Simulation summary

InAlP2 in P-4m2, Ru on In's site by DD-RSH-CAM => d_min(Ru–P), q = -2 2.38 Å, off-centre displacement of the Ru atom at charge -2 0.01 Å